Relaxed structures from a DFT study of Mo substituting for Cu at the (211) twin boundary in θ-CuAl2

They can include metastable forms and reference structures, such as a clean host or a free molecule. Learned potentials proposed many of the starting structures, and made any amorphous part.

A slab (Al96Cu47Mo), relaxed in r2SCAN with the first 24 atoms held:
144
Lattice="6.8402 -4.8015 0 1.689 9.603 0 0 0 39.64" pbc="T T F"
Cu 1.571 2.317 17.955
Cu 2.416 7.118 17.955
Al 5.417 0.649 18.338
Al 6.262 5.45 18.338
Al 0.703 0.057 18.611
Al 1.547 4.858 18.611
Al 2.96 -1.743 18.666
Al 3.805 3.059 18.666
Al 6.166 -2.003 18.966
Al 7.01 2.799 18.966
Cu 3.075 0.682 19.226
Cu 3.92 5.484 19.226
Cu 1.445 2.041 20.403
Cu 2.289 6.843 20.403
Al 4.431 -0.789 20.708
Al 5.276 4.013 20.708
Al 5.963 -3.666 20.989
Al 6.808 1.135 20.989
Al 1.511 -0.405 21.178
Al 2.356 4.396 21.178
Al 3.778 1.839 21.382
Al 4.623 6.64 21.382
Cu 6.763 -1.296 21.505
Cu 7.607 3.505 21.505
Cu 6.272 -1.97 6.479
Cu 7.117 2.831 6.478
Al 3.36 1.13 6.885
Al 4.204 5.931 6.884
Al 6.204 0.479 6.984
Al 7.048 5.28 6.982
Al 1.708 3.537 7.052
Al 2.553 8.339 7.051
Al 4.051 -1.523 7.247
Al 4.896 3.279 7.247
Cu 0.912 1.222 7.473
Cu 1.757 6.024 7.473
Cu 2.389 -0.255 8.721
Cu 3.234 4.546 8.721
Al 6.266 -2.079 8.969
Al 7.11 2.722 8.969
Al 4.764 0.572 9.302
Al 5.609 5.373 9.301
Al 2.396 2.206 9.425
Al 3.24 7.007 9.424
Al 0.068 0.077 9.655
Al 0.913 4.879 9.655
Cu 3.915 -1.744 9.848
Cu 4.76 3.059 9.849
Cu 5.395 -3.215 11.072
Cu 6.24 1.586 11.072
Al 2.409 -0.234 11.27
Al 3.252 4.567 11.27
Al 0.891 2.429 11.591
Al 1.735 7.231 11.59
Al 5.387 -0.744 11.685
Al 6.231 4.058 11.687
Al 3.903 1.907 11.993
Al 4.748 6.709 11.993
Cu 0.053 0.098 12.218
Cu 0.897 4.9 12.218
Cu 2.396 3.429 13.383
Cu 3.24 8.23 13.383
Al 5.398 -3.159 13.616
Al 6.242 1.642 13.616
Al 3.895 -0.512 13.93
Al 4.739 4.288 13.932
Al 1.565 1.106 13.999
Al 2.409 5.908 13.999
Al 6.888 -1.026 14.345
Al 7.732 3.777 14.344
Cu 3.902 1.958 14.553
Cu 4.747 6.76 14.552
Cu 5.386 0.51 15.749
Cu 6.232 5.312 15.749
Al 2.4 3.475 15.913
Al 3.244 8.275 15.913
Al 6.879 -3.412 16.192
Al 7.723 1.389 16.192
Al 4.513 -1.814 16.404
Al 5.358 2.988 16.404
Al 3.059 0.782 16.674
Al 3.904 5.584 16.672
Cu 6.893 -0.93 16.896
Cu 7.738 3.872 16.896
Cu 5.305 0.256 22.741
Cu 6.153 5.051 22.745
Al 1.436 2.01 22.948
Al 2.282 6.813 22.947
Al 5.29 -2.232 23.379
Al 2.979 -0.616 23.355
Al 6.137 2.565 23.382
Al 3.824 4.177 23.353
Al 7.62 -0.135 23.684
Al 8.464 4.664 23.699
Cu 3.784 1.709 23.925
Cu 4.631 6.505 23.919
Cu 2.281 3.162 25.093
Cu 3.131 7.965 25.086
Al 5.28 0.162 25.291
Al 6.134 4.962 25.292
Al 6.793 -2.498 25.608
Al 7.622 2.316 25.604
Al 3.127 5.508 25.743
Al 2.294 0.689 25.763
Al 3.813 -1.973 26.026
Al 4.619 2.846 26.043
Cu 7.622 -0.154 26.223
Cu 8.486 4.644 26.257
Cu 5.302 -3.503 27.406
Cu 6.111 1.29 27.409
Al 3.181 7.901 27.614
Al 2.241 3.117 27.651
Al 6.852 3.629 27.928
Al 4.615 5.238 27.944
Al 6.167 -1.176 28.045
Al 3.812 0.404 27.977
Al 1.608 5.798 28.362
Al 0.827 0.954 28.475
Cu 3.859 -2.06 28.597
Cu 4.556 2.756 28.581
Cu 2.351 -0.673 29.781
Cu 3.09 4.286 29.8
Al 5.382 -3.569 30.022
Al 6.116 1.288 29.988
Al 1.493 8.261 30.042
Al 0.772 3.326 30.267
Al 3.214 1.714 30.415
Al 4.169 6.466 30.362
Al 4.682 -0.874 30.738
Al 5.383 3.891 30.688
Cu 1.588 5.851 30.891
Mo 0.88 0.776 31.229
Cu 6.103 -2.294 32.244
Cu 6.969 2.522 32.21
Al 2.682 7.702 32.333
Al 3.143 4.83 32.496
Al 7.038 0.025 32.671
Al 7.454 4.893 32.67
Al 2.704 -0.001 32.83
Al 4.743 1.728 32.827
Al 1.763 2.562 32.856
Al 5.278 6.713 32.905
Cu 5.293 4.13 33.191
Cu 4.823 -0.693 33.356

A slab (Al96Cu47Mo), relaxed in r2SCAN with the first 24 atoms held:
144
Lattice="6.8402 -4.8015 0 1.689 9.603 0 0 0 39.64" pbc="T T F"
Cu 1.571 2.317 17.955
Cu 2.416 7.118 17.955
Al 5.417 0.649 18.338
Al 6.262 5.45 18.338
Al 0.703 0.057 18.611
Al 1.547 4.858 18.611
Al 2.96 -1.743 18.666
Al 3.805 3.059 18.666
Al 6.166 -2.003 18.966
Al 7.01 2.799 18.966
Cu 3.075 0.682 19.226
Cu 3.92 5.484 19.226
Cu 1.445 2.041 20.403
Cu 2.289 6.843 20.403
Al 4.431 -0.789 20.708
Al 5.276 4.013 20.708
Al 5.963 -3.666 20.989
Al 6.808 1.135 20.989
Al 1.511 -0.405 21.178
Al 2.356 4.396 21.178
Al 3.778 1.839 21.382
Al 4.623 6.64 21.382
Cu 6.763 -1.296 21.505
Cu 7.607 3.505 21.505
Cu 6.197 -1.707 6.318
Al 6.743 5.737 6.312
Al 4.115 5.816 6.732
Al 3.054 8.235 6.747
Al 3.359 1.203 6.805
Al 6.182 0.639 7.022
Al 1.643 3.624 6.988
Mo 0.8 1.134 7.21
Al 5.121 3.28 7.206
Al 4.034 -1.56 7.32
Cu 7.591 3.796 7.307
Cu 1.737 6.126 7.507
Cu 3.293 4.51 8.662
Cu 2.489 -0.278 8.758
Al 6.327 -2.141 8.905
Al 5.782 5.299 9.078
Al 7.083 2.528 9.178
Al 2.292 2.174 9.285
Al 4.811 0.519 9.358
Al 3.31 6.951 9.396
Al 0.138 0.015 9.564
Al 0.939 4.785 9.694
Cu 3.967 -1.798 9.877
Cu 4.706 3.005 9.866
Cu 5.414 -3.292 11.015
Cu 6.204 1.53 11.168
Al 2.435 -0.277 11.281
Al 3.269 4.553 11.255
Al 0.922 2.408 11.581
Al 6.241 4.03 11.643
Al 1.752 7.207 11.59
Al 5.424 -0.824 11.722
Al 3.879 1.882 12.014
Al 4.774 6.68 11.999
Cu 0.072 0.078 12.186
Cu 0.921 4.885 12.247
Cu 2.414 3.418 13.387
Cu 3.246 8.208 13.377
Al 5.41 -3.178 13.584
Al 6.254 1.641 13.655
Al 3.895 -0.523 13.925
Al 4.754 4.274 13.921
Al 1.571 1.092 13.985
Al 2.415 5.892 14.025
Al 6.891 -1.049 14.348
Al 7.746 3.776 14.334
Cu 4.756 6.748 14.548
Cu 3.902 1.95 14.572
Cu 5.383 0.498 15.746
Cu 6.242 5.306 15.734
Al 2.406 3.469 15.918
Al 3.25 8.27 15.908
Al 6.891 -3.415 16.181
Al 7.717 1.391 16.201
Al 4.515 -1.824 16.405
Al 5.362 2.983 16.407
Al 3.052 0.773 16.678
Al 3.907 5.585 16.668
Cu 6.893 -0.934 16.895
Cu 7.74 3.874 16.894
Cu 5.306 0.254 22.738
Cu 6.151 5.056 22.738
Al 1.435 2.01 22.946
Al 2.282 6.813 22.946
Al 5.287 -2.232 23.383
Al 2.982 -0.617 23.352
Al 6.133 2.569 23.384
Al 3.827 4.185 23.353
Al 7.615 -0.128 23.689
Al 8.459 4.67 23.689
Cu 3.783 1.711 23.919
Cu 4.628 6.512 23.92
Cu 2.274 3.173 25.079
Cu 3.119 7.975 25.08
Al 5.279 0.172 25.291
Al 6.124 4.973 25.29
Al 6.776 -2.48 25.612
Al 7.622 2.321 25.613
Al 2.28 0.708 25.732
Al 3.124 5.51 25.734
Al 3.783 -1.953 26.025
Al 4.628 2.848 26.024
Cu 7.62 -0.155 26.24
Cu 8.464 4.647 26.24
Cu 5.28 -3.49 27.415
Cu 6.124 1.311 27.415
Al 2.282 3.125 27.642
Al 3.128 7.928 27.642
Al 6.114 -1.159 28.04
Al 3.774 0.471 27.96
Al 6.958 3.642 28.04
Al 4.619 5.272 27.961
Al 0.789 0.982 28.366
Al 1.634 5.784 28.365
Cu 3.778 -2.001 28.564
Cu 4.622 2.801 28.563
Cu 2.296 -0.526 29.79
Cu 3.14 4.274 29.791
Al 5.291 -3.509 29.979
Al 6.135 1.292 29.98
Al 0.777 3.423 30.21
Al 1.621 8.225 30.21
Al 3.147 1.789 30.334
Al 3.99 6.59 30.332
Al 4.647 -0.866 30.665
Al 5.492 3.936 30.665
Cu 0.77 0.962 30.914
Cu 1.615 5.763 30.914
Cu 6.135 -2.363 32.165
Cu 6.979 2.439 32.165
Al 2.432 -0.305 32.391
Al 3.276 4.495 32.391
Al 6.934 -0.048 32.588
Al 7.778 4.754 32.587
Al 5.431 6.497 32.647
Al 4.587 1.696 32.65
Al 1.74 2.344 32.753
Al 2.585 7.147 32.752
Cu 4.655 -0.752 33.154
Cu 5.499 4.049 33.153

A slab (Al96Cu47Mo), relaxed in r2SCAN with the first 24 atoms held:
144
Lattice="6.8402 -4.8015 0 1.689 9.603 0 0 0 39.64" pbc="T T F"
Cu 1.571 2.317 17.955
Cu 2.416 7.118 17.955
Al 5.417 0.649 18.338
Al 6.262 5.45 18.338
Al 0.703 0.057 18.611
Al 1.547 4.858 18.611
Al 2.96 -1.743 18.666
Al 3.805 3.059 18.666
Al 6.166 -2.003 18.966
Al 7.01 2.799 18.966
Cu 3.075 0.682 19.226
Cu 3.92 5.484 19.226
Cu 1.445 2.041 20.403
Cu 2.289 6.843 20.403
Al 4.431 -0.789 20.708
Al 5.276 4.013 20.708
Al 5.963 -3.666 20.989
Al 6.808 1.135 20.989
Al 1.511 -0.405 21.178
Al 2.356 4.396 21.178
Al 3.778 1.839 21.382
Al 4.623 6.64 21.382
Cu 6.763 -1.296 21.505
Cu 7.607 3.505 21.505
Cu 6.27 -1.974 6.479
Cu 7.115 2.828 6.48
Al 3.358 1.127 6.886
Al 4.202 5.928 6.884
Al 6.202 0.476 6.984
Al 7.046 5.278 6.982
Al 1.705 3.535 7.054
Al 2.551 8.336 7.053
Al 4.049 -1.525 7.246
Al 4.894 3.278 7.246
Cu 0.91 1.22 7.471
Cu 1.755 6.021 7.472
Cu 2.388 -0.257 8.723
Cu 3.233 4.544 8.721
Al 6.264 -2.08 8.969
Al 7.11 2.721 8.969
Al 4.763 0.569 9.302
Al 5.608 5.371 9.301
Al 2.395 2.203 9.425
Al 3.239 7.004 9.425
Al 0.067 0.076 9.655
Al 0.912 4.878 9.655
Cu 3.914 -1.746 9.848
Cu 4.759 3.056 9.848
Cu 5.395 -3.217 11.071
Cu 6.239 1.585 11.072
Al 2.408 -0.235 11.27
Al 3.252 4.567 11.269
Al 0.889 2.428 11.592
Al 1.734 7.229 11.592
Al 5.386 -0.745 11.686
Al 6.23 4.057 11.687
Al 3.902 1.906 11.993
Al 4.746 6.707 11.993
Cu 0.051 0.097 12.218
Cu 0.897 4.899 12.218
Cu 2.397 3.429 13.382
Cu 3.24 8.231 13.383
Al 5.398 -3.158 13.616
Al 6.242 1.642 13.616
Al 3.895 -0.513 13.931
Al 4.739 4.289 13.933
Al 1.565 1.105 13.999
Al 2.41 5.906 14
Al 6.888 -1.025 14.345
Al 7.731 3.776 14.345
Cu 3.903 1.958 14.551
Cu 4.747 6.76 14.551
Cu 5.387 0.511 15.751
Cu 6.23 5.312 15.751
Al 2.4 3.475 15.912
Al 3.246 8.277 15.914
Al 6.878 -3.411 16.192
Al 7.724 1.389 16.192
Al 4.513 -1.814 16.405
Al 5.357 2.988 16.405
Al 3.059 0.784 16.673
Al 3.902 5.583 16.671
Cu 6.894 -0.931 16.895
Cu 7.739 3.872 16.895
Cu 5.307 0.258 22.739
Cu 6.15 5.051 22.737
Al 1.438 2.011 22.95
Al 2.275 6.808 22.94
Al 2.986 -0.618 23.35
Al 5.284 -2.233 23.376
Al 6.146 2.567 23.397
Al 3.829 4.176 23.352
Al 7.615 -0.133 23.696
Al 8.46 4.666 23.684
Cu 3.793 1.708 23.936
Cu 4.625 6.501 23.923
Cu 2.278 3.165 25.083
Cu 3.115 7.968 25.059
Al 5.289 0.178 25.303
Al 6.126 4.952 25.288
Al 6.779 -2.49 25.592
Al 7.624 2.313 25.634
Al 2.292 0.695 25.742
Al 3.122 5.502 25.739
Al 3.793 -1.949 25.988
Al 4.634 2.834 26.06
Cu 7.62 -0.171 26.25
Cu 8.477 4.64 26.237
Cu 5.296 -3.5 27.386
Cu 6.138 1.298 27.453
Al 2.304 3.107 27.638
Al 3.1 7.91 27.62
Al 4.651 5.198 27.929
Al 6.123 -1.175 28.042
Al 3.776 0.449 28.002
Al 6.985 3.63 28.054
Al 0.799 0.975 28.381
Al 1.656 5.75 28.359
Cu 3.735 -2.051 28.471
Cu 4.634 2.732 28.625
Cu 2.235 -0.57 29.775
Cu 3.183 4.227 29.768
Al 5.31 -3.597 29.94
Al 6.201 1.241 30.076
Al 0.835 3.378 30.244
Al 4.031 6.545 30.283
Al 1.508 8.202 30.354
Al 4.614 -1.052 30.459
Al 3.311 1.721 30.56
Al 5.543 3.884 30.734
Cu 1.708 5.751 30.885
Cu 0.822 0.936 30.976
Cu 6.105 -2.251 32.134
Cu 5.118 0.221 32.328
Al 3.251 4.471 32.326
Al 2.649 -0.295 32.431
Mo 6.854 2.362 32.433
Al 5.4 6.665 32.617
Al 7.702 4.852 32.653
Al 2.573 7.232 32.836
Al 7.422 -0.14 32.897
Al 1.641 2.242 32.909
Al 4.269 2.16 33.328
Cu 5.415 4.321 33.326
